Formula & Symmetry & Case & experiment & Theory & Remark & Result \\
\hline
AuRb2CsF4 & #44 & - & - & PET-MAD-S 1.6 (machine-learned potential) & without LO-TO splitting & maximum zone-center phonon frequency (no LO-TO splitting) 341 cm^-1 \\
ThCdAg2Te4 & #10 & - & - & PET-MAD-S 1.6 (machine-learned potential) & - & min. optical phonon freq. at Γ (imag. as negative) -27.89 cm^-1 \\
BaMg7O8 & P-6m2 & - & - & AM05 & - & volume 11 Å3/atom \\
AlGa3Sb3As & Pm & - & - & SevenNet-l3i5 (machine-learned potential) & - & formation enthalpy -0.2 eV/atom \\
ordered Ti2In0.5Al0.5 & #187 & - & - & MACE-MPA-0 (machine-learned potential) & - & B0 125 GPa \\
ZrCu3 & P63/mmc & - & - & HSE & - & formation enthalpy 0.0 eV/atom \\
CdAu2SiSe2Te2 & #5 & - & - & PBEsol+D3 & - & hole effective mass (harmonic mean over directions) 0.193 m0 \\
ZnRuMg2 & #44 & - & - & GGA-PBEsol & without LO-TO splitting & maximum zone-center phonon frequency (no LO-TO splitting) 329 cm^-1 \\
Y4Se3SCl4 & #42 & - & - & DD-PBE0 & - & calculated VBM–CBM gap 4.0 eV \\
Sc2AgLiSe3Te & #1 & - & - & r²SCAN & - & effective mass of electrons 1.10 m0 \\
Sn2ZnHgSb4 & #82 & - & - & GGA-PBEsol & - & formation enthalpy 0.0 eV/atom \\
Ag3Sb & Pmmn & +2.25% biaxial strain in the (010) plane & unstrained Ag3Sb (phase not stated): band gap 0 eV (metallic, no gap) & HISS+SOC & - & calculated VBM–CBM gap 0.0 eV \\
ZrGeSb & #129 & -1% uniaxial deformation along [001] & - & SevenNet-l3i5 (machine-learned potential) & - & min. optical phonon freq. at Γ (imag. as negative) 42.32 cm^-1 \\
LaZrCo2Pb2 & P-3m1 & - & - & MACE-MPA-0 (machine-learned potential) & - & volume 23 Å3/atom \\
γ-titanium monoaluminide & #123 & - & TiAl (γ, P4/mmm): bulk modulus 111 GPa & GGA-PBEsol & - & B0 121 GPa \\
LiC2O2 & C2/m & +2% biaxial strain in the (010) plane & - & HISS & - & volume 11 Å3/atom \\
Zr3Sc2Zn & P4/mmm & - & - & GGA-PBEsol & - & min. optical phonon freq. at Γ (imag. as negative) 70.99 cm^-1 \\
SrPdO3 & P6322 & - & - & GGA-PBEsol & doubtful & effective mass of electrons 2.14 m0 \\
AuPd3Fe2 & #123 & - & - & r2SCAN+rVV10 & - & volume 14 Å3/atom \\
PtIr2 & #71 & - & - & SevenNet-l3i5 (machine-learned potential) & without LO-TO splitting & maximum zone-center phonon frequency (no LO-TO splitting) 142 cm^-1 \\
Al3As2Sb & #119 & - & - & GGA-PBEsol & - & B0 65 GPa \\
AlPt6Ta & #123 & - & - & GGA-PBEsol & without LO-TO splitting & maximum zone-center phonon frequency (no LO-TO splitting) 242 cm^-1 \\
FeCrV4 & #123 & - & - & HSEsol & - & electronic DOS in a window of about ±0.2 eV centered on the Fermi energy 0.413 states/eV per atom \\
Sn2Ru & #140 & under biaxial strain of -1% in the (110) plane & - & PET-OMAD-S (machine-learned potential) & - & energy relative to the unstrained structure 2.769 meV/atom; average in-plane stress (σxx + σyy)/2 (tensile > 0) -2.343 GPa \\
CuRuTi2 & #225 & - & - & r²SCAN & - & volume 14 Å3/atom \\
Zn3BeSe2Te2 & #25 & at p = 4.5 GPa & - & r²SCAN & - & min. optical phonon freq. at Γ (imag. as negative) 46.47 cm^-1; ⟨ε∞⟩ 6.962; directionally averaged long-wavelength refractive index 2.639 \\
Pt2Ru4WTa & #12 & - & - & r²SCAN & - & ρ(300 K) 19 μΩ cm \\
Zn3Mg3S2Te4 & #8 & - & - & HSE & - & volume 28 Å3/atom \\
VCu3SSe3 & #160 & - & - & PET-OMAD-S+D3(BJ) (machine-learned potential) & - & formation enthalpy -0.4 eV/atom \\
Pb2Si & #156 & - & - & PET-MAD-S 1.6 (machine-learned potential) & - & B0 41 GPa \\
Ag2Y2SeS3 & #8 & - & - & r2SCAN0 & doubtful: it includes the strain energy of another functional's geometry & ΔE_mix vs. C2/m YAgS2 and C2/m YAgSe2 5.821 meV/atom \\
Ir5Pt3 & P4/mmm & - & - & r2SCAN+SOC & - & volume 15 Å3/atom \\